compound & symmetry & system & functional & result \\
\hline
BAs & No. 194 & two-dimensional crystal, 3 layers thick & r2SCAN meta-GGA & VBM depth below vacuum 5.2 eV \\
CaSrTe$_{2}$ & No. 123 & (110) surface plane, 9.7 Å slab & LAK & VBM depth below vacuum 4.8 eV \\
soda niter (NaNO$_{3}$) & - & $\mathrm{Va_{Na}}^{0}$ center, 40-atom host supercell & revPBE+D3(BJ) & M$_{tot}$ per cell 0.997 Bohr magnetons; max. atomic spin moment m$_{s}$ 0.036 Bohr magnetons \\
Sn$_{4}$S$_{5}$Se$_{3}$ & No. 1 & $\mathrm{P_{S}}$ center (site 5 of 5), substituted fraction x = 1/10 & optB86b-vdW & calculated electronic gap between occupied and empty levels 0.000 eV \\